When the Ca_Ba[0] defect in Ca3Sr2Ba2 (space group R-3m) (calculated in a cell of 28 atoms) is calculated with r2SCAN+SOC, the N(E) within ~0.4 eV of EF is 1.406 states/eV per atom. When Au4Ag3Bi (space group Pmma) is calculated with r²SCAN (remark: doubtful), the N(E) within ~0.4 eV of EF is 0.264 states/eV per atom. We ran GGA-PBEsol on a neutral Ag vacancy (next to 12 Ag) in RhAg7 (space group Fm-3m) (32-atom cell) and found that its N(E) within ~0.4 eV of EF is 0.484 states/eV per atom. We ran HSE on Cu substituting for Co in W2RhCo (space group I4/mmm) (1 in 8) and found that its N(E) within ~0.4 eV of EF is 0.384 states/eV per atom. When Sn3InCuAu (space group P3m1) is calculated with LDA, the N(E) within ~0.4 eV of EF is 0.380 states/eV per atom. We ran optB88-vdW on the Cd_Ca defect in FeCaPN (space group P4/nmm) (1/8 substitution) and found that its N(E) within ~0.4 eV of EF is 0.370 states/eV per atom. When the Cd_Ge defect in Hf2Ge (space group I4/mcm) (1/8 substitution) is calculated with HSE, the N(E) within ~0.4 eV of EF is 0.402 states/eV per atom. We ran r2SCAN+SOC on the V_Ga[0] defect (4-fold site) in Al4Ga3Ba2Ge (space group P-4m2) (calculated in a cell of 40 atoms) and found that its N(E) within ~0.4 eV of EF is 0.268 states/eV per atom. When Al2Ti6PN (space group C2/m) is calculated with LDA, the N(E) within ~0.4 eV of EF is 0.730 states/eV per atom. We ran HSE on the V_Al[0] defect in AlInTiHf (space group P4mm) (calculated in a cell of 32 atoms) and found that its N(E) within ~0.4 eV of EF is 0.596 states/eV per atom. When In3Se2S2 (space group Imma) is calculated with rMS-RPBEl, the N(E) within ~0.4 eV of EF is 0.323 states/eV per atom. When the Co_Ni defect in Ga5Ni (space group I4/mcm) (1/4 substitution) is calculated with vdW-DF3-opt2 (remark: doubtful), the N(E) within ~0.4 eV of EF is 0.321 states/eV per atom. We ran HSE on the Ir_Rh defect (11-fold site) in Rh5NbSi (space group P4/mmm) (1/20 substitution) and found that its N(E) within ~0.4 eV of EF is 0.495 states/eV per atom. We ran r²SCAN on a neutral Co vacancy (6-fold site) in NbCo5 (space group F-43m) (24-atom cell) and found that its N(E) within ~0.4 eV of EF is 1.022 states/eV per atom, its spin polarization ratio near the Fermi energy is -58.39 %, its net spin magnetic moment per cell is 27.11 μ_B and its highest spin magnetic moment among all atomic sites is 1.775 μ_B. When the V_In[0] defect in InZnFe6N2 (space group Fm-3m) (calculated in a cell of 40 atoms) is calculated with r²SCAN, the N(E) within ~0.4 eV of EF is 0.683 states/eV per atom, the spin polarization ratio near the Fermi energy is -66.63 %, the net spin magnetic moment per cell is 55.85 μ_B and the highest spin magnetic moment among all atomic sites is 2.464 μ_B. When Ni2NbTa3Si4 (space group Cm) is calculated with BLYP, the N(E) within ~0.4 eV of EF is 0.310 states/eV per atom.